* HfO2 (monoclinic, (001) orientation) on SiO2 (amorphous), Hf atom (bonded to 7 O at 2.04 to 2.21 Å; 3.4 Å from the defect's centre; 4.1 Å into the monoclinic HfO2 from the interface) at interstitial H (charge +1; 4.8 Å into the monoclinic HfO2 from the interface) in a stack: r2SCAN ΔSCF on HSE06 geometries (remark: atoms' shifts narrowly missed their lab check; one small model of the interface; the frozen core made Hf's shifts 21% too large in test molecules) XPS binding-energy shift of Hf 4f from the same atom's defect-free value 0.21 eV
* monoclinic HfO2, S replacing O, charge 0, on the O site with 3 Hf at 2.04 to 2.14 Å, atom: Hf with 6 O at 2.04 to 2.34 Å and 1 S at 2.37 Å, 2.4 Å from the defect: PBEsol ΔSCF on r2SCAN geometries (remark: such values missed their lab check, which had only other elements; the frozen core may make Hf's shifts 10 to 20% too large) Hf 4f BE shift vs. pristine crystal -0.25 eV
* amorphous HfO2 between TiN(001) electrodes with 5.2 more O per nm², Hf atom (bonded to 6 O at 2.00 to 2.31 Å and 1 F at 2.08 Å; bonded to the added F; 3.2 Å into the amorphous HfO2 from the electrode's outer plane) at interstitial F (2.5 Å into the amorphous HfO2 from the electrode's outer plane) in a stack: LAK ΔSCF on r2SCAN geometries (remark: atoms' shifts narrowly missed their lab check; one small model of the interface; the stack has a lower, rebuilt form; includes a wider rearrangement of the stack; atoms move off their sites; the frozen core made Hf's shifts 21% too large in test molecules) XPS binding-energy shift of Hf 4f from the same atom's defect-free value 0.02 eV